DFT results

| Compound | System | Method | Remark | Result |
|---|---|---|---|---|
| Si(111):H with a single H on every topmost Si atom | O atom (in C2H5O2; bonded to C, and to Si of the surface) of reacted acetic acid (turned into C2H5O2 (with H from the slab, on Si)), coverage 0.87 per nm² | r²SCAN+rVV10 | other products may be lower | bonded O–C distance 1.42 Å; distance from adsorbate O to the bonded surface Si atom 1.67 Å; height above the topmost non-hydrogen atom of the adsorbate-free surface 1.7 Å |
| clean Ru(0001) surface | O atom (in C9H10O3Ru; bonded to C and Ru) of reacted tricarbonyl(2,3-dimethylbutadiene)ruthenium (split into C8H10O2Ru (on Ru) and CO (on Ru)), coverage 0.99 per nm² | r²SCAN+rVV10 | other products may be lower | bonded O–C distance 1.24 Å; bonded O–Ru distance 2.30 Å; height above the topmost non-hydrogen atom of the adsorbate-free surface 2.5 Å |
| aminated monoclinic HfO2(001), with 3.8 bridging NH2 and 3.8 bridging OH per nm² | O atom (in C5H7O2; bonded to C, and to Hf of the surface) of reacted acetylacetone (enol) (split into C5H7O2 (on Hf) and H (on N)), coverage 0.95 per nm² | r²SCAN+rVV10 | the surface is metastable, as it has a lower form; other products may be lower | bonded O–C distance 1.24 Å; distance from adsorbate O to the bonded surface Hf atom 2.22 Å; height above the topmost non-hydrogen atom of the adsorbate-free surface 0.6 Å |
| clean W(110) surface | O atom (in C5O5W; bonded to C, and to 2 W of the surface) of the adsorbed product of the step W(CO)6 → W(CO)5* + CO*, coverage 0.88 per nm² | r²SCAN+rVV10 | the product may have lower forms | bonded O–C distance 1.39 Å; shortest O–W bond length to the surface 2.11 Å; max. O-W bond length (adsorbate-substrate) 2.26 Å; height above the topmost non-hydrogen atom of the adsorbate-free surface 1.7 Å |
| 4H-CSi | F(i)–O(i) pair, 4H polytype, charge -1, Cs symmetry | PBEsol at r²SCAN's lattice | - | O–C bond length at the defect 1.426 Å; defect bond length d_F-Si (shortest) 1.870 Å |
| Mo(110), with half a layer of O in threefold hollows (2×1) | O atom (in C2F3O2; bonded to C, and to 3 Mo of the surface) of reacted CF3COOH (split into C2F3O2 (on Mo) and H (on Mo)), coverage 0.89 per nm² | r²SCAN+rVV10 | other products may be lower | bonded O–C distance 1.35 Å; shortest O–Mo bond length to the surface 2.14 Å; max. O-Mo bond length (adsorbate-substrate) 2.34 Å; height above the topmost non-hydrogen atom of the adsorbate-free surface 0.4 Å |
| anatase TiO2(001) hydroxylated to 4.7 terminal OH groups/nm² | O atom (in C9H21O3Ti; bonded to C and Ti; accepting an H bond from O; one of 3 alike) of the adsorbed product of the step O-H* + Ti(OiPr)4 → O-Ti(OiPr)3* + iPrOH, coverage 0.78 per nm² | r²SCAN+rVV10 | the real surface's full reconstruction is left out; the product may have lower forms | bonded O–C distance 1.44 Å; bonded O–Ti distance 1.89 Å; H···acceptor distance of the hydrogen bond accepted from O 1.52 Å; height above the topmost non-hydrogen atom of the adsorbate-free surface 1.5 Å |
| gaseous propionic acid (EtCOOH) | O atom (bonded to C), isolated molecule | r²SCAN+rVV10 | - | bonded O–C distance 1.20 Å |
| amorphous SiO2 bearing 4.1 OH groups per square nanometer | O atom (in a molecule with no bond to the surface; bonded to C; accepting 2 H bonds from O) of intact adsorbed acetylacetone (enol), coverage 0.69 per nm² | r²SCAN+rVV10 | one small patch, and a learned potential made the glass; the surface is metastable, as it has a lower form | bonded O–C distance 1.27 Å; shortest H···acceptor distance among hydrogen bonds accepted from O 1.45 Å; height above the topmost non-hydrogen atom of the adsorbate-free surface -0.3 Å |
| gaseous bis(1-dimethylamino-2-propoxo)nickel (Ni(dmap)2) | O atom (bonded to C and Ni; one of 2 alike), isolated molecule | r²SCAN+rVV10 | - | bonded O–C distance 1.39 Å; bonded O–Ni distance 1.83 Å |
| bare NiSi(010), in the setting Pnma, whose b is the shortest axis | O atom (in C5CrO5; bonded to C, and to Si of the surface) of reacted Cr(CO)6 (split into C5CrO5 (on Ni and Si) and CO (on Ni)), coverage 0.89 per nm² | r²SCAN+rVV10 | the thin slab distorts; the surface is metastable, as it has a lower form; other products may be lower | bonded O–C distance 1.21 Å; distance from adsorbate O to the bonded surface Si atom 1.88 Å; height above the topmost non-hydrogen atom of the adsorbate-free surface 1.6 Å |
| bare α-Al2O3(0001) | O atom (bonded to C and Ti) of intact adsorbed Ti(OiPr)4, coverage 0.73 per nm² | r²SCAN+rVV10 | - | bonded O–C distance 1.42 Å; bonded O–Ti distance 1.81 Å; height above the topmost non-hydrogen atom of the adsorbate-free surface 3.5 Å |
| gaseous tricarbonyl(methylcyclopentadienyl)manganese (Mn(MeCp)(CO)3) | O atom (bonded to C; one of 3 alike), isolated molecule | r²SCAN+rVV10 | - | bonded O–C distance 1.15 Å |
| amorphous InGaZnO4 bearing 6.9 OH groups per square nanometer | O atom (in C6H15O3Si; bonded to C and Si) of the adsorbed product of the step O-H* + Si(OEt)4 → O-Si(OEt)3* + EtOH, coverage 0.86 per nm² | r²SCAN+rVV10 | one small patch, and a learned potential made the glass; the surface is metastable, as it has a lower form; the product may have lower forms | bonded O–C distance 1.44 Å; bonded O–Si distance 1.62 Å; height above the topmost non-hydrogen atom of the adsorbate-free surface 1.8 Å |
| gaseous triethoxoaluminium (Al(OEt)3) | O atom (bonded to C and Al; one of 3 alike), isolated molecule | r²SCAN+rVV10 | - | bonded O–C distance 1.41 Å; bonded O–Al distance 1.68 Å |
| clean Si-Co-Si trilayer-terminated CoSi2(111) | O atom (in CO; bonded to C) of reacted W(CO)6 (split into C5O5W (on Co and Si) and CO (on Co)), coverage 0.91 per nm² | r²SCAN+rVV10 | other products may be lower | bonded O–C distance 1.15 Å; height above the topmost non-hydrogen atom of the adsorbate-free surface 2.6 Å |
| clean Cu(111) surface | O atom (bonded to C and Hf, and to Cu of the surface; one of 2 alike) of intact adsorbed Hf(OMe)4, coverage 1.14 per nm² | r²SCAN+rVV10 | - | bonded O–C distance 1.42 Å; bonded O–Hf distance 2.06 Å; distance from adsorbate O to the bonded surface Cu atom 2.02 Å; height above the topmost non-hydrogen atom of the adsorbate-free surface 2.1 Å |
| GaN(10-10) (clean surface) | O atom (in C2H5O; bonded to C, and to Ga of the surface) of reacted EtOH (split into C2H5O (on Ga) and H (on N)), coverage 1.01 per nm² | r²SCAN+rVV10 | other products may be lower | bonded O–C distance 1.41 Å; distance from adsorbate O to the bonded surface Ga atom 1.81 Å; height above the topmost non-hydrogen atom of the adsorbate-free surface 1.9 Å |
| β-Si3N4(0001) with 6.0 NH2 and 6.0 NH per nm² | O atom (in C2F3O2, which has no bond to the surface; bonded to C; accepting an H bond from N; one of 2 alike) of reacted CF3COOH (split into C2F3O2 (with no bond to the surface) and H (on N)), coverage 0.67 per nm² | r²SCAN+rVV10 | other products may be lower | bonded O–C distance 1.23 Å; H···acceptor distance of the hydrogen bond accepted from N 1.95 Å; height above the topmost non-hydrogen atom of the adsorbate-free surface 1.7 Å |
| NiAl(110) (clean surface) | O atom (bonded to C, and to Al of the surface; one of 2 alike) of intact adsorbed Mo(CO)6, coverage 1.08 per nm² | r²SCAN+rVV10 | at best metastable, as a reacted form is lower | bonded O–C distance 1.24 Å; distance from adsorbate O to the bonded surface Al atom 1.98 Å; height above the topmost non-hydrogen atom of the adsorbate-free surface 2.0 Å |
| gaseous tris(acetylacetonato)indium (In(acac)3) | O atom (bonded to C and In; one of 6 alike), isolated molecule | r²SCAN+rVV10 | - | bonded O–C distance 1.27 Å; bonded O–In distance 2.14 Å |
| p(2×2)-O/Ir(111) (0.25 ML, fcc hollow) | O atom (in CO; bonded to C; one of 2 alike) of reacted W(CO)6 (split into C4O4W (on Ir and O) and 2 × CO (on Ir)), coverage 0.98 per nm² | r²SCAN+rVV10 | other products may be lower | bonded O–C distance 1.15 Å; height above the topmost non-hydrogen atom of the adsorbate-free surface 1.9 Å |
| gaseous benzaldehyde | O atom (bonded to C), isolated molecule | r²SCAN+rVV10 | - | bonded O–C distance 1.21 Å |
| TiN(100) (clean surface) | O atom (bonded to C; 6.2 Å above the adsorbate-free surface's top heavy atom) of intact adsorbed Mo(CO)6, coverage 0.86 per nm² | r²SCAN+rVV10 | - | bonded O–C distance 1.14 Å |